First-principles data

r²SCAN+rVV10 run on tetragonal Ti5Ni3 [P4/mmm], (110)-oriented surface, 10.5-Å-thick slab finished: surface energy = 2.2 J m⁻²